Calculated properties

| crystal | space group | theory | mean atomic volume [Å3/atom] |
|---|---|---|---|
| ScHf2Cu4Ge4 | Immm | DFT (r2SCAN) | 15.5 |
| orthorhombic Sc<sub>2</sub>ZrNi<sub>4</sub>Ge<sub>2</sub>Si<sub>2</sub> | #71 | DFT (r2SCAN) | 14.4 |
| monoclinic SrBiSe<sub>3</sub> | #12 | r2SCAN+rVV10 | 32.0 |
| Ta5Mn4Fe | P4/mmm | DFT (r2SCAN) | 14.1 |
| SrNbIr | P4/nmm | DFT (r2SCAN) | 25.5 |
| Sc5Mg2Rh2Pt | P4/mbm | DFT (r2SCAN) | 20.4 |
| MgMn(SeO4)2 | I-4m2 | r2SCAN+U | 11.8 |
| tetragonal LaInAs | #129 | r2SCAN+rVV10 | 28.2 |